Sn2Sc2Y2N [I4/mmm, tetragonal]; GGA-PBEsol; volume per atom: 21.6 Å³/atom
Zn2BeMgO4 [P3m1, trigonal]; GGA-PBEsol; volume per atom: 10.6 Å³/atom
AlB4N5 [R3m, rhombohedral], under 15 GPa; GGA-PBEsol; volume per atom: 6.5 Å³/atom
Ag2RuSc3 [P4/mmm, tetragonal], +1% [001] uniaxial strain; r²SCAN; volume per atom: 18.7 Å³/atom